HISS run on Ba2TiRuO6 (space group I4/mmm), neutral Ba vacancy, 30-atom cell finished: total spin moment per cell = 8 μB, highest spin magnetic moment among all atomic sites = 1.783 μB
DFT (PBEsol) run on monoclinic GeCu2O4 (space group C2/c), Zn atom occupying a Ge lattice site, 1 out of 4 (remark: doubtful: it relaxed to a cell whose proportions differ from the given one's by over 8%) finished: total spin moment per cell = 0.000 μB, highest spin magnetic moment among all atomic sites = 0.348 μB
r2SCAN+D3(BJ)-ATM run on orthorhombic AgCNS (space group Pnnm), Se atom occupying a N lattice site, with 25% selenium finished: total spin moment per cell = 1 μB, highest spin magnetic moment among all atomic sites = 0.382 μB
DFT (r2SCAN) run on rhombohedral ordered K0.5Na0.5PbBr3 (space group R3), Sb atom occupying a Pb lattice site (site 1 of 2), 1 out of 6 finished: total spin moment per cell = 1 μB, highest spin magnetic moment among all atomic sites = 0.464 μB
vdW-DF-C09 run on La2Sn2O7 (space group Fd-3m), Cu substituting for Sn, 1 in 8 finished: total spin moment per cell = 1 μB, highest spin magnetic moment among all atomic sites = 0.361 μB
OFR2 run on orthorhombic silver(I) dicyanamide (AgC2N3) (space group Pnma), As atom occupying a C lattice site (site 2 of 2), 1 out of 16 finished: total spin moment per cell = 1 μB, highest spin magnetic moment among all atomic sites = 0.423 μB
r2SCAN+rVV10 run on triclinic LiHFeAsO5 (space group P-1), Pb atom occupying a Li lattice site, 1 out of 4 (remark: not the ground state) finished: total spin moment per cell = 19 μB, highest spin magnetic moment among all atomic sites = 4.050 μB
hybrid DFT (HSE06) run on trigonal NiPdSr6 (space group P-31c), Pt atom occupying a Pd lattice site, 1 out of 4 (remark: doubtful) finished: total spin moment per cell = 0.000 μB
hybrid DFT (HSE06) run on hexagonal CoRh3 (space group P63/mmc), neutral Rh vacancy, 24-site supercell (remark: doubtful: the run may have ended in a false, metastable or unconverged electronic or spin state) finished: total spin moment per cell = 24.68 μB
DFT (r2SCAN) run on monoclinic SnHgAg2Se2Te2 (space group C2), Mn atom occupying an Ag lattice site, 1 out of 8 (remark: doubtful: the moment doesn't fit the electron count, so bands are partly filled on this k-mesh) finished: total spin moment per cell = 4.627 μB, highest spin magnetic moment among all atomic sites = 4.387 μB
DFT (PBEsol) run on thortveitite (scandium pyrosilicate) (space group C2/m), K atom occupying a Sc lattice site, 1 out of 6 finished: total spin moment per cell = 1.999 μB, highest spin magnetic moment among all atomic sites = 0.226 μB
AM05 run on L21 SnCo2Mn, Bi atom occupying a Sn lattice site, 1 out of 8 (remark: doubtful) finished: total spin moment per cell = 41.18 μB
DFT (PBEsol) run on ilmenite zinc tin trioxide, Co atom occupying a Zn lattice site, with 25% cobalt finished: total spin moment per cell = 3.048 μB, highest spin magnetic moment among all atomic sites = 2.542 μB
DFT (r2SCAN) run on orthorhombic FeSr4SbO8 (space group Cmmm), N atom occupying an O lattice site (next to 1 Fe), 1 out of 16 (remark: not the ground state) finished: total spin moment per cell = 9 μB, highest spin magnetic moment among all atomic sites = 4.005 μB
r2SCAN+rVV10 run on orthorhombic NiSbO2 (space group C2221), neutral Sb vacancy, 32-site supercell finished: total spin moment per cell = 11 μB, highest spin magnetic moment among all atomic sites = 1.523 μB
DFT (PBEsol) run on orthorhombic ordered Mg0.75Hg0.25S (space group Cmmm), neutral Hg vacancy, 32-site supercell (remark: doubtful: the moment doesn't fit the electron count, so bands are partly filled on this k-mesh) finished: total spin moment per cell = 0.631 μB, highest spin magnetic moment among all atomic sites = 0.063 μB